DFT results

Q: What does PBEsol ΔSCF on r2SCAN+rVV10 geometries give for a surface Al atom (bonded to 3 N and F; 1.8 Å below the adsorbate-free surface's top heavy atom; one of 2 alike) beside intact adsorbed NH3 on AlN(0001) with 3/4 ML of F (1 ML = one per top-layer Al atom) (coverage 1.00 per nm²) (remark: its lab check passed, but had no case like this; the slab has an unscreened polarization field; the slab's own field lowers the top's lines by roughly 0.55 eV against the substrate's; a bond of the surface opens)?
A: The Al 2p3/2 binding energy shift relative to the substrate peak is 0.85 eV.

Task: estimate the r2SCAN ΔSCF on r2SCAN+rVV10 geometries result for a surface Al atom (bonded to 5 O; 4.1 Å below the adsorbate-free surface's top heavy atom) beside the adsorbed product of the step O-H* + SiH(NMe2)3 → O-SiH(NMe2)2* + HNMe2 on chlorinated α-Al2O3(0001) surface holding 5.1 bridging OH and 5.1 terminal Cl per nm² (coverage 0.73 per nm²) (remark: its lab check passed, but had no case like this; the product may have lower forms).
Answer: Al 2p3/2 binding energy shift relative to the substrate peak 0.13 eV, Al 2p3/2 BE shift from the substrate line (initial-state part only) 0.07 eV and Al 2p3/2 XPS shift due to final-state effects, measured from the substrate's own peak 0.06 eV